formula  symmetry  system  functional  remark  result
AgTe5  Cmcm  (011) surface  r²SCAN+rVV10  -  surface energy γ 0.36 J/m²
spinel V2MnO4  -  -  r2SCAN meta-GGA  -  formation energy -2.50 eV per atom
Cr3Si-type RhNb3(100)  -  -  r2SCAN meta-GGA  -  r2SCAN molecular adsorption energy of CH4 -0.25 eV
cubic UTlF6(210)  Fm-3m  -  r²SCAN+rVV10  perhaps lowered by a distortion  surface energy γ 0.09 J/m²